Computed values

TiMoRuTe (#129) / DFT (r2SCAN) / density 9.72 g/cm³ / energy above competing phases 431 meV/atom / cohesive energy 4.85 eV/atom / states at Fermi level 0.16 per eV per atom
ScTa2N3 (P63/mmc) / DFT (r2SCAN) / density 11.59 g/cm³ / energy above competing phases 11 meV/atom / cohesive energy 7.40 eV/atom / states at Fermi level 0.02 per eV per atom
LaAcBeS4 (#74) / DFT (r2SCAN) / density 4.58 g/cm³ / energy above competing phases 390 meV/atom / cohesive energy 5.06 eV/atom
As2Te3 (P21/c) / r2SCAN+rVV10 / density 5.60 g/cm³ / energy above competing phases 35 meV/atom / cohesive energy 2.70 eV/atom [experiment: density 6.1 g/cm³; As2Te3 (C2/m): cohesive energy 2.64 eV per atom (heats of formation)]
Ge2SiAs3 (#12) / r2SCAN+rVV10 / density 4.71 g/cm³ / energy above competing phases 7 meV/atom / cohesive energy 3.75 eV/atom
AcGaO3 (#167) / DFT (r2SCAN) / density 9.30 g/cm³ / energy above competing phases -46 meV/atom / cohesive energy 5.94 eV/atom
ZnBe2Te3 (#156) / r2SCAN+rVV10 / density 5.31 g/cm³ / energy above competing phases 25 meV/atom / cohesive energy 3.29 eV/atom
strontium acetylide (#64) / DFT (r2SCAN) / density 3.24 g/cm³ / energy above competing phases 11 meV/atom / cohesive energy 5.81 eV/atom [experiment: SrC2 (tetragonal, I4/mmm): density 3.2 g/cm³]